{"formula": "a-In–Ga–Zn–O with cation ratio In:Ga:Zn = 1:3:2", "case": "In atom (bonded to 6 O; 2.87 Å from the defect) at interstitial H (charge -1; as a hydroxyl; nearest metals Ga at 2.5 Å, Zn at 2.5 Å, Zn at 2.6 Å, Ga at 2.7 Å and In at 2.9 Å)", "xc": "r2SCAN", "remark": "not checked against measurements; a learned potential made the glass; metals trap two of the electrons, and in HSE06 such forms are almost never as stable as charge +1; includes a lasting rearrangement of the glass; without the cell's charged background, about 0.2 eV higher per unit of positive charge; with the core hole its sign may differ", "initial-state In 1s core-level binding energy shift relative to the In average in the defect-free film [eV]": -0.04, "initial-state indium 1s core-electron binding energy minus that of the same atom without the defect [eV]": 0.19}
{"formula": "a-In–Ga–Zn–O with cation ratio In:Ga:Zn = 10:1:1", "case": "O atom (bonded to 3 In and 1 Zn; 2.63 Å from the defect) at an O vacancy holding one H (charge -1; as H on metal; the missing O was bonded to 4 In; nearest metals In at 1.7 Å, In at 1.9 Å, In at 2.6 Å, In at 2.6 Å and In at 4.0 Å)", "xc": "r2SCAN", "remark": "not checked against measurements; a learned potential made the glass; it may ionize in a larger cell; metals trap two of the electrons, and in HSE06 such forms are almost never as stable as charge +1; without the cell's charged background, about 0.2 eV higher per unit of positive charge; with the core hole its sign may differ", "initial-state O 1s core-level binding energy shift relative to the O average in the defect-free film [eV]": 0.04, "initial-state oxygen 1s core-electron binding energy minus that of the same atom without the defect [eV]": -0.39}
{"formula": "NH2- and H-passivated Si(100)-2×1 (one of each per dimer, NH2 lining one side of the row and H the other)", "case": "surface Si atom (bonded to N and Si, and to 2 O of the adsorbate; 0.9 Å below the adsorbate-free surface's top heavy atom) beside reacted RuO4 (split into ORu (on Si) and 3 × O (on Si)), coverage = 0.85/nm2", "xc": "PBEsol ΔSCF on r²SCAN+rVV10 geometries", "remark": "its lab check passed, but had no case like this; other products may be lower", "Si 2p3/2 core ionization energy (relative to the vacuum level of the surface with no adsorbate, calibrated using one experimental peak) [eV]": 105.37, "Si 2p3/2 core-level shift with respect to the substrate line [eV]": 1.98}
{"formula": "bixbyite yttrium sesquioxide", "case": "nickel substitutional on yttrium (Ni_Y), 6-fold O-coordinated Y site, mean distance 2.28 Å, total magnetic moment 1 μB for q = 0 and 2 μB for q = -1", "xc": "DD-r²SCAN", "remark": "such values missed their lab check", "vertical optical emission energy, conduction band to defect, charge 0 before capture [eV]": 3.75, "E_abs for electron photoemission to the conduction band from q = -1 (vertical) [eV]": 6.16}
{"formula": "baddeleyite-type hafnium(IV) oxide", "case": "tantalum substitutional on hafnium neighboring an yttrium substitutional on hafnium (Ta_Hf–Y_Hf), charge 0, atom: O with 1 Ta at 1.91 Å, 1 Hf at 2.16 Å and 1 Y at 2.22 Å, 1.9 Å from the defect", "xc": "r²SCAN ΔSCF", "remark": "such values missed their lab check", "O 1s XPS chemical shift vs. the equivalent site in the defect-free crystal [eV]": 0.11, "O 1s core-level binding energy shift relative to the average over O sites in the perfect crystal [eV]": -0.13, "initial-state O 1s binding-energy shift with respect to the corresponding site in the pristine crystal [eV]": 0.23, "ΔE_B(O 1s) due to final-state effects (vs. the same site in the pristine host) [eV]": -0.12}
{"formula": "reactant complex (RC) for the addition reaction WOF4 + HCOOH → W(HCOO)(OH)F4 in the gas phase", "case": "spin multiplicity 1", "xc": "ωB97X-D3(BJ)", "entropy change from the isolated reactants at 298 K and 1 bar [J/(mol K)]": -167.7, "d(F–H) of the additional bond between the reactants [Å]": 1.41, "Mayer bond index of the additional F–H bond joining the two reactants": 0.21, "sum of Hirshfeld atomic charges Σq over the fragment from reactant 1 [e]": -0.19}
{"formula": "aq. H2SO5 oxidation of SiH3-GeH3 (Si-Ge bond, SiGe cluster model)", "case": "3 additional explicit water molecules, 1 M preassociated etchant, single-step oxidation", "xc": "PBE0-D3(BJ)/SMD//B3LYP-D4", "remark": "this method missed its lab check", "G(reactant complex) − G(separated reactants) at 25 °C [kJ/mol]": 27.9, "transition-state Gibbs free energy relative to separated reactants, Si-O and Ge-O formation, Si-Ge and O-O cleavage and 2 H transfers at 25 °C [kJ/mol]": 117.3, "G(product complex) − G(separated reactants) at 25 °C [kJ/mol]": -406.4}
{"formula": "titanium diboride", "sg": "P6/mmm", "case": "rhenium substitutional on titanium (Re_Ti)", "xc": "r2SCAN", "remark": "not checked against measurements; may not be converged with the cell's size", "dissolution energy of Re with elemental bulk Re and Ti as reference states [eV]": 3.31}
{"formula": "Ca-Si codoped zincblende Al0.67Sc0.33N with 8.33% and 8.33% of the cations replaced, respectively", "case": "stress-free, Al24Sc16Si4Ca4N48 SQS supercell, one configuration", "xc": "r2SCAN", "remark": "the same calculation in HSE06 missed its lab check", "theoretical band gap (counting any defect levels) [eV]": 2.55}
{"formula": "diamond (carbon)", "case": "substitutional beryllium dopant neighboring a substitutional magnesium dopant (Be_C–Mg_C), charge -1, spin 1/2, about Cs symmetry, nucleus: C with 3 C at 1.49 to 1.51 Å and 1 Mg at 1.94 Å, 2.83 Å from the atom with the most spin, mean of 2 alike", "xc": "DD-PBE0 on HSE06 geometries", "carbon-13 contact hyperfine coupling [MHz]": 29.5, "¹³C anisotropic hyperfine parameter b (A∥ = a + 2b) [MHz]": 12.4, "Voronoi spin population of the atom [electrons]": 0.104}
{"formula": "4H-carborundum", "case": "chlorine substitutional on carbon neighboring a scandium substitutional on silicon (Cl_C–Sc_Si), 4H polytype, charge +1, spin 1/2, on the quasi-cubic site of C and the quasi-cubic site of Si, about Cs symmetry, nucleus: C with 4 Si at 1.87 to 1.89 Å, 3.1 Å from the atom with the most spin", "xc": "PBEsol on HSE06 geometries", "carbon-13 contact hyperfine coupling [MHz]": 29.3, "¹³C anisotropic hyperfine parameter b (A∥ = a + 2b) [MHz]": 1.26, "Voronoi spin population of the atom [electrons]": 0.025}
{"formula": "Ta diffusion along the (11-22)[1-100] symmetric tilt grain boundary in hcp Ru", "xc": "r2SCAN", "remark": "this method missed its lab check", "energy difference between substitutional Ta and the most stable state of Ta there [eV]": 0.00, "energy of the Ta_Ru–V_Ru pair relative to the most stable Ta state there [eV]": 2.13}